platinum selenide (PtSe) (space group No. 166) by r2SCAN+rVV10 → volume per atom 20 Å³/atom
TaC (space group P63/mmc), started as wurtzite by DFT-r2SCAN → electronic DOS in a window of about ±0.2 eV centered on the Fermi energy 0.402 states/eV per atom, Fermi-surface average of v_F 6.574 10⁵ m/s, ΔE relative to the B1 phase 137.3 meV/atom
ordered In₀.₄Al₀.₆As₀.₆Sb₀.₄ (space group No. 44) by r2SCAN+D3(BJ) → directionally averaged hole effective mass (harmonic mean) 0.175 m_e
InGeS3 (space group P-31m) by r2SCAN+rVV10 → volume per atom 23 Å³/atom
Na₂ZnSiTe₄ (space group No. 82) by optB88-vdW+U → calculated electronic band gap 1.5 eV
Heusler ZrRu₂Sn by PBEsol+DMFT → calculated electronic band gap 0.0 eV
intermetallic Hf₄Ru₃Co (space group No. 47), under biaxial strain of +0.5% in the (001) plane by DFT-PBEsol → length of lattice vector a 3.202 Å, b 4.524 Å, c 8.945 Å, density 13.79 g/cc, ⟨d_NN⟩ 2.736 Å, shortest Co–X distance (X in the first shell) 2.715 Å
rubidium indium bismuth bromide (Rb₂InBiBr₆) (space group No. 225) by DFT-PBEsol → median of the optical transition energies 2.140 eV